DFT (r2SCAN) gives N on O's site next to Ti on Hf's site in HfZrO4 (Pc) (polar orthorhombic phase, Hf and Zr in alternate (001) planes, charge +3, at a 3-fold site of O, C1 symmetry, local vibrational mode: the only one) (remark: its lab check passed, but had no case like this) a harmonic wavenumber of 943 cm-1 and a harmonic wavenumber (¹⁵N in place of ¹⁴N at the defect's N) of 924 cm-1.

rev-vdW-DF2 gives the band of the torsion of NH2 bonded to Al (mixed with the wag of NH2 bonded to Al; rock of NH2 bonded to Al; one mode per cell) at the reacting site before the step N-H* + HfCl4 → N-HfCl3* + HCl on AlN(10-10) passivated with one NH2 group on every outermost Al and one H atom on every outermost N (simulation cell of 0.9 nm²) (remark: less sure, as it couples to atoms that were held) a harmonic wavenumber of 620 cm-1.

PBEsol at r2SCAN's lattice gives magnesium-site boron neighboring magnesium-site boron in rock-salt MgO (charge -1, C2v symmetry, local vibrational mode: the 2nd highest of 5, shared by the defect's B and B) (remark: its lab check passed, but had no case like this) a harmonic wavenumber of 982 cm-1.

rev-vdW-DF2 predicts that the band of the symmetric C-H stretch of CH2 bonded to C and N (mixed with the symmetric C-H stretch of CH3 bonded to N; the lower in wavenumber of 2 such; one mode per cell) at the reacting site after the step O-H* + Hf(NEtMe)4 → O-Hf(NEtMe)3* + HNEtMe on low-cristobalite SiO2(101) (single-silanol coverage: 4.9 nm⁻²) (simulation cell of 1.6 nm²) (remark: such values missed their lab check in r2SCAN+rVV10; the product may have lower forms) has a harmonic wavenumber of 2835 cm-1.